Simulation summary

compound  space group  system  method  remark  result
amorphous Ta₂O₅ with 4.7×10¹⁴ OH/cm²  -  MoO2Cl2 adsorbed on a full inhibitor layer of butylphosphonic acid (bound by BuPO3H2 + OH* → PC4H10O3* + H2O; 4.7 per nm²), 1.27 nm² supercell  rev-vdW-DF2//r2SCAN+rVV10  not checked against measurements; one patch of a glass that a learned potential made; the slab has a lower form  molecular adsorption energy (negative if bound) -0.40 eV
gas-phase reaction cyclo[C(CH3)CH2CH2CH2CH2CH] → cyclo[C(CH3)CHCH2CH2CHCH] + H2  -  -  CCSD(T)//PBE0-D3(BJ)  not checked against measurements  reaction enthalpy at 298 K 114.1 kJ/mol
tetragonal Hf₃P  P4₂/n  -  r2SCAN+rVV10//rev-vdW-DF2  not checked against measurements  harmonic free energy of formation at 200 °C (from solid Hf and black phosphorus) -0.866 eV/atom; harmonic free energy of formation at 300 °C (from solid Hf and black phosphorus) -0.862 eV/atom; harmonic free energy of formation at 400 °C (from solid Hf and black phosphorus) -0.859 eV/atom
B + O system (two neutral atoms in free space)  -  best candidate found for the electronic ground state  scalar-relativistic r2SCAN  -  energy of the next electron configuration found above the lowest (0.05 Å apart) 0.72 eV; energy of the next electron configuration found above the lowest (0.3 Å apart) 0.95 eV; energy of the next electron configuration found above the lowest (0.35 Å apart) 0.88 eV; energy of the next electron configuration found above the lowest (0.4 Å apart) 0.92 eV
the reaction C2H5* → C2H4* + H* on Si-terminated TiSi(210) (axes b < c < a)  -  -  r2SCAN+rVV10//rev-vdW-DF2  not checked against measurements  reaction energy (each species adsorbed separately) 0.32 eV
the gas-phase ion-pair formation e⁻ + VCl3(SH) → VCl2(SH)⁺ + Cl⁻ + e⁻  -  -  ωB97M-V//ωB97X-D3(BJ)  not checked against measurements; the double hybrid and the other functionals disagree  thermochemical threshold energy at 0 K 8.52 eV
amorphous InGaZnO4 of low density (5.24 g/cm³)  -  Zn atom (bonded to 3 O; to 4 O without the defect; 2.79 Å from the defect) at an O vacancy holding one H (charge -1; as H on metal; the missing O was bonded to 1 In and 2 Zn; nearest metals Zn at 1.9 Å, In at 2.4 Å, Zn at 2.8 Å, Ga at 3.2 Å and Ga at 3.4 Å)  HSE06 on r2SCAN geometries  such values missed their lab check; a learned potential made the glass; metals trap two of the electrons, and in HSE06 such forms are almost never as stable as charge +1  quadrupole coupling C_Q of ⁶⁷Zn 52.5 MHz
GaN (wurtzite), Y content 33.3% of cation sites  -  cell relaxed to zero stress, single Ga₃₂Y₁₆N₄₈ SQS, all units switched together via the layered hexagonal phase  HSE06 on r2SCAN+rVV10 geometries  not checked against measurements  switching barrier 252.6 meV per formula unit
aqueous cleavage of the Zn-O bond of Zn(OH)(H2O)2-OSn(OH)3 (a cluster model of an oxide of In, Ga, Zn or Sn, such as IGZO or ITO) by H2O2 (keeping its O-O bond)  -  3 added explicit waters, c(etchant) = 1 mol/L, via initial addition of the new group to the metal  ωB97M-V/SMD//B3LYP-D4  this method missed its lab check; the change with temperature is unreliable; the metal has fewer neighbors than in many solids, so may react far more easily than its film; the metal may hold too few waters; ωB97M-V's barriers on metals are below measured ones; forms with a further bridge, which can be much lower, were left out  Gibbs energy barrier at 80 °C (largest rise from the reactants or any minimum reached first) 22.4 kJ/mol; log10 of the Eyring rate per bond in s⁻¹ (80 °C, 1 mol/L of etchant) 9.6
amorphous In-Ga-Zn-O (In:Ga:Zn = 4:1:1)  -  In atom (bonded to 6 O at 2.08 to 2.33 Å), pristine, quenched model 1  HSE06 on r2SCAN geometries  such values missed their lab check, which had only other elements; a learned potential made the glass  quadrupole coupling C_Q of ¹¹⁵In -194 MHz
the gas-phase reaction SiI3CH3 → CH3 + SiI3  -  -  a collision-limit estimate on CCSD(T)//PBE0-D3(BJ) with Lindemann falloff  not checked against measurements  log10 of an upper bound on the rate constant in s⁻¹ (300 °C, in 100 Pa of N2) -13.6
the aqueous cleavage of the Si-Ge bond of Si(GeH3)(OH)2-GeH3 (a cluster model of SiGe) by HF  -  3 further explicit waters, etchant at 1 mol/L, associative path  r2SCAN-D4/SMD//B3LYP-D4  this method missed its lab check; in ωB97M-V/SMD it lies below a neighboring minimum, so is no barrier from that side  Gibbs energy of the third transition state relative to the separated reactants (H transfer, 25 °C) 22.9 kJ/mol